{"compound": "Nb2W3C2N3", "space_group": "P-6m2", "system": "(0001)-plane biaxial strain: +1%", "method": "PBEsol", "density of states N(E) averaged over approximately E_F ± 0.2 eV [states/eV per atom]": 0.260}
{"compound": "W2VSi3", "space_group": "Cm", "method": "PET-OMAD-S (machine-learned potential)", "remark": "without LO-TO splitting", "highest optical phonon frequency at Γ [1/cm]": 446}
{"compound": "Mg3ZnO4", "space_group": "Pm-3m", "system": "under uniaxial strain of -1.2% in the [111] direction", "method": "PBEsol", "static dielectric constant": 12}
{"compound": "PdAu3", "space_group": "C2/m", "system": "(100)-plane biaxial strain: +1.6%", "method": "PBE", "volume per atom [Å^3/atom]": 17}
{"compound": "W7Nb", "space_group": "P-4m2", "system": "under uniaxial strain of +1.6% in the [100] direction, other dimensions fixed", "method": "GFN1-xTB (tight binding)", "total energy per atom referenced to zero strain [meV atom⁻¹]": 8.599, "σ (uniaxial, tension positive) [GPa]": 9.352}
{"compound": "Cd5S3SeTe", "space_group": "Imm2", "system": "at 8 GPa", "method": "Stillinger-Weber (force field)", "volume per atom [Å^3/atom]": 24}
{"compound": "InAlO3", "space_group": "C2/m", "method": "HSE06@PBE", "calculated band-gap energy [eV]": 4.0}
{"compound": "MoSSe", "system": "2D slab, +3% in-plane biaxial strain", "method": "PBEsol", "remark": "doubtful", "E_vac − E_VBM [eV]": 5.2}
{"compound": "AgInV2O6", "space_group": "P4/mmm", "method": "PBE+U", "remark": "doubtful", "maximum atom-resolved spin moment [μ_B]": 0.942}
{"compound": "L10 AuCu", "system": "(001)-plane biaxial strain: +2%", "method": "PBE", "theoretical density [g/cm3]": 14.32, "mean nearest-neighbour (NN) spacing [Å]": 2.712, "minimum distance from Cu to its nearest neighbors [Å]": 2.712, "observed": "unstrained AuCu (tetra-auricupride, P4/mmm): density = 15.03 g/cm³"}
{"compound": "ScGaAl2N4", "space_group": "Pm", "method": "HSE06", "calculated lowest direct bandgap [eV]": 4.673}
{"compound": "Pb2Hg4S3Te3", "space_group": "P3m1", "method": "PBEsol", "formation energy [eV/atom]": -0.2}